Formula, Symmetry, Functional, Remark, Result
hexagonal lutetium gold germanide (LuAuGe), P63mc, r²SCAN+SOC, "The undoped crystal's own electrons and holes change the coefficient by 10 μV/K or more up to 10²⁰ per cm³ at 300 K, up to 10²⁰ at 600 K and up to 10²⁰ at 900 K, and the second set's often at heavier doping and lower temperature too. Those values, of which some even have their sign reversed, hang on the overlap, and on giving electrons and holes the same relaxation time. r2SCAN can close a real gap", intrinsic S at 300 K -46 uV/K; intrinsic S at 600 K -49 uV/K; intrinsic S at 900 K -41 uV/K
orthorhombic Ca2GeS3, Immm, r²SCAN+SOC, -, undoped a-axis Seebeck coefficient at 900 K -346 uV/K; Seebeck coefficient along b at zero doping and T = 900 K -416 uV/K; undoped thermopower at 900 K with ∇T along c 550 uV/K
tetragonal Al2SiS, I-42d, r²SCAN+SOC, -, undoped a-axis Seebeck coefficient at 900 K -437 uV/K; undoped thermopower at 900 K with ∇T along c -350 uV/K
rhombohedral rhodium indium tin selenide (Rh3InSnSe2), R-3m, r²SCAN+SOC, "The undoped crystal's own electrons and holes change the coefficient by 10 μV/K or more up to 10²⁰ per cm³ at 300 K, up to 10²¹ at 600 K and up to 10²¹ at 900 K, and the second set's often at heavier doping and lower temperature too. Those values, of which some even have their sign reversed, hang on the overlap, and on giving electrons and holes the same relaxation time. r2SCAN can close a real gap. HSE06 gives these bands no gap", undoped a-axis Seebeck coefficient at 300 K -19 uV/K; undoped a-axis Seebeck coefficient at 600 K -21 uV/K; undoped a-axis Seebeck coefficient at 900 K -15 uV/K; undoped thermopower at 300 K with ∇T along c -14 uV/K; undoped thermopower at 600 K with ∇T along c -7 uV/K; undoped thermopower at 900 K with ∇T along c 5 uV/K